Simulation summary

Formula & Space group & System & measured & Functional & Result \\
\hline
tetragonal Au & I4/mmm & - & Au (Fm-3m): band gap 0 eV (a metal, no gap) & r2SCAN+rVV10 & computed bandgap energy 0.00 eV \\
wurtzite InN & P6$_{3}$mc & biaxial ε$_{∥}$ = -1.5%, (11-20) plane & - & MACE-MPA-0 (machine-learned potential) & frequency of the lowest Γ-point optical mode (negative values denote imaginary frequencies) 89.51 cm⁻¹ \\
orthorhombic Al3 La2 O9 Sc1 & Cmmm & - & - & DFT-PBE & crystallographic density D$_{x}$ 5.733 g/cc; mean nearest-neighbour distance 2.013 angstrom; a 5.317 angstrom; unit-cell edge length b 15.88 angstrom; c 3.757 angstrom; average distance from the Sc site to its 12 nearest neighbors 2.610 angstrom \\
rock-salt MgSe & - & - & - & DFT (LDA) & electron band mass 0.27 m₀ \\